First-principles data

dissociation of adsorbed Ir(CH3C(O)CHC(CH2)O) into adsorbed Ir and adsorbed CH3C(O)CHC(CH2)O on Al/Ir-terminated IrAl(110) / harmonic transition-state theory on rev-vdW-DF2 (remark: this method missed its lab check on barriers; an earlier saddle may be higher; the saddle is mainly another motion than the bond's breaking) / log10 of the forward rate constant in s⁻¹ (200 °C) 0.4 / log10 of the forward rate constant in s⁻¹ (300 °C) 2.8 / log10 of the forward rate constant in s⁻¹ (400 °C) 4.4 / log10 of the backward rate constant in s⁻¹ (300 °C, per site at unit coverages) 3.4
P-4m2 Si3Ge with 2.5×10²⁰ C atoms/cm³ occupying 0.694% of the Si positions, ordered alloy, periodic array of neutral dopants, site beside 4 Si, at the undoped r2SCAN lattice, site symmetry -42m, no spin-orbit coupling / LAK on r2SCAN geometries (remark: not checked against measurements; another form is close in energy, and other methods may prefer it) / shift of the valence band edge on doping (aligned at the host's cores) 0.001 eV / spectral weight kept by the valence band edge 98 % / share of the valence band edge on C 0.4 % / shift of the conduction band edge on doping (aligned at the host's cores) -0.008 eV / spectral weight kept by the conduction band edge 99 % / share of the conduction band edge on C 0.0 %
Si-terminated Mo3Si(110) slab with O substituted at one Si site 3.2 Å below the surface, off-site relaxation of O / rev-vdW-DF2 (remark: this method missed its lab check on pure metals) / substitution energy (O taken from gaseous H2O minus H2, Si returned to solid Si) 3.78 eV
Ta on the Co site at the Σ11 (113)[1-10] symmetric tilt grain boundary in fluorite CoSi2, solute swapped for a Co atom 1.3 Å from the plane of the boundary, one per 0.94 nm² of boundary area / r2SCAN (remark: not checked against measurements) / segregation energy from a substitutional site in bulk CoSi2 (negative if bound) -1.65 eV